DFT results

crystal, space group, functional, formation energy per atom [eV atom⁻¹], experiment
CaBi, P63/mmc, r2SCAN meta-GGA, -0.94, -
MoO3·H2O, Cc, r²SCAN+rVV10, -1.64, H2MoO4 (phase not stated): formation enthalpy = -250 kcal/mol (298 K)
lead bromide, P-3m1, rev-vdW-DF2, -0.90, "PbBr2 (orthorhombic, Pnma): formation enthalpy = -278.7 kJ/mol (298 K)"
BaAlSi, P-6m2, r2SCAN meta-GGA, -0.47, -
Si2O3F2, Cc, r²SCAN+rVV10, -3.17, -
Cd2Si2SbAs3, C2, HSE06 hybrid DFT, -0.12, -
Sr2NbO3N, Cmc21, r2SCAN meta-GGA, -2.70, -
Cs2LuF5, Amm2, r2SCAN meta-GGA, -3.63, -
Ba4Ti3O10, Fmm2, r2SCAN meta-GGA, -3.35, -
Bi2GeTe3, P4/mmm, r²SCAN+D4, -0.05, -
Ba3MgGeN4, Pnna, r2SCAN meta-GGA, -0.78, -
molybdenum oxytetrachloride, I4, r²SCAN+D4, -1.31, MoOCl4 (phase not stated): formation enthalpy = -153 kcal/mol (298 K)
NbBeB, I41md, r2SCAN meta-GGA, -0.72, -
BiSbS3, P21/m, r2SCAN meta-GGA, -0.35, -
CrSeCl, F-43m, r²SCAN+rVV10, -1.17, -
Ti2Re, P-3m1, r2SCAN meta-GGA, -0.34, -
Lu2TaAlC2, P63/mmc, r2SCAN meta-GGA, -0.61, -
AuSiP, P63mc, r²SCAN+rVV10, -0.20, -
potassium hexachloroniobate(V), I-4, r²SCAN+rVV10, -1.78, -
cadmium hydroxide, P-3m1, r²SCAN+D4, -1.18, "formation enthalpy = -560.7 kJ/mol (298 K, precipitate)"
Ti3CN2, P63/mmc, r2SCAN meta-GGA, -1.61, -
Li2CaMg2Cd5, P4/mmm, DFT (PBEsol), -0.22, -
lead sulfide, C2/m, r2SCAN meta-GGA, -0.64, PbS (Fm-3m): formation enthalpy = -100.4 kJ/mol (298 K)
KLa3O2N2, Cm, r²SCAN+rVV10, -2.25, -